Computed values

| compound | method | result |
|---|---|---|
| a (10-13) grain boundary in Ru with S in hole 1 and C in hole 2 | PET-MAD (a learned potential) | E_seg per defect -0.167 eV; GB energy 0.383 J m⁻²; excess volume per unit grain boundary area 0.920 Å |
| boron dopant replacing silicon at site 1 of atomic plane 4 (coordinated by 4 Si) at the interface between silicon and amorphous Ti0.50Si0.50, sample 26 | r2SCAN (VASP, relaxed, k points: 4) | E_seg relative to the bulk -0.758 eV; ΦBn shift 0.543 eV; excess volume introduced by the dopant -11.7 Å^3 |
| oxygen adsorbed on Ti(0001) after dosing 10 L O2 at 450 K | kinetic Monte Carlo on BEEF-vdW (Quantum ESPRESSO) | coverage of adsorbed oxygen 0.69 ML |
| O adsorbed on monolayer Rh on Pt(111) | BEEF-vdW (VASP) | oxygen adsorption energy (θ = 1/4 ML) -2.11 eV; differential adsorption energy of oxygen on going from 1/4 to 1/2 monolayer -1.81 eV; Φ(1/4 ML) − Φ(clean) 0.41 eV; frequency of the oxygen vibration normal to the surface at 1/4 ML coverage 385 cm^-1 |
| Σ3 twist (110) grain boundary in Cu, second form, with its roomy atom taken out and its tight atom taken out, in a 3-fold cell | r²SCAN | E_seg per defect -0.361 eV; GB energy 1.16 J m⁻²; excess volume per unit grain boundary area 0.352 Å; specific GB resistivity γ 0.2 fΩ m² |
| S-doped Cu Σ5(310) grain boundary (interstitial site 1, 2× cell) | PET-MAD (a learned potential, grain ang: 18, relaxed ang: 13) | E_seg per defect -0.52 eV; excess volume per unit grain boundary area 0.561 Å |
| Σ11(113) cobalt boundary with B solutes at both interstitial position 1 and the spacious substitutional site | PET-OMATPES (a learned potential, grain ang: 16, relaxed ang: 11) | E_seg per defect -1.13 eV; GB energy -2.97 J m⁻²; excess volume per unit grain boundary area 1.05 Å |
| Ga-doped a-Ti0.50(Si,Ge)0.50/Si0.5Ge0.5 interface (sample 4, dopant on Si site 11 of the film, next to 6 Ti, 1 Ge and 2 Si) | PET-MAD (a learned potential, unrelaxed) | E_seg relative to the bulk 0.412 eV |
| a Σ9(221) grain boundary in Cu with C in hole 1 and O in hole 2 and C for its roomy atom | PET-MAD (a learned potential) | E_seg per defect -1.39 eV; GB energy -2.61 J m⁻²; excess volume per unit grain boundary area 1.47 Å |
| O adsorbed on monolayer Al on Ru(0001) | r2SCAN (VASP, four layers) | oxygen adsorption energy (θ = 1/4 ML) -4.71 eV; differential adsorption energy of oxygen on going from 1/4 to 1/2 monolayer -4.66 eV; differential adsorption energy of oxygen on going from 1/2 to 1 monolayer -4.80 eV; Φ(1/4 ML) − Φ(clean) 0.34 eV; frequency of the oxygen vibration normal to the surface at 1/4 ML coverage 490 cm^-1 |
| O* on the Os(0001)-supported Pd monolayer with -1.5% applied strain | r2SCAN (VASP) | oxygen adsorption energy (θ = 1/4 ML) -1.05 eV; differential adsorption energy of oxygen on going from 1/4 to 1/2 monolayer -0.00099 eV; differential adsorption energy of oxygen on going from 1/2 to 1 monolayer 1.18 eV; Φ(1/4 ML) − Φ(clean) 1.15 eV; frequency of the oxygen vibration normal to the surface at 1/4 ML coverage 468 cm^-1 |
| B hopping along Si²⁺-O-Si⁴⁺ at a Si(001)/SiO2 interface, model A (across 29: Si-O-Si 171°) | PET-MAD (a learned potential) | ΔE of the hop -0.200 eV; migration barrier Em 1.17 eV |